[DFT (PBEsol)] In3PAs2 (Imm2): bulk modulus K = 59 GPa
[DFT (PBEsol)] Sn₅Si₃ (P-43m): V/N = 28.8 Å³/atom
[RPBE] lithium iron nitride (Ibam), at 12 GPa: near-Fermi-level density of states (DOS, window half-width ≈ 0.4 eV) = 0.343 states/eV per atom, spin polarization P close to the Fermi level = -40.40 %, largest on-site spin moment = 0.738 μ_B
[r2SCAN meta-GGA] Ti4ZnPbC2 (P-6m2): V/N = 14.7 Å³/atom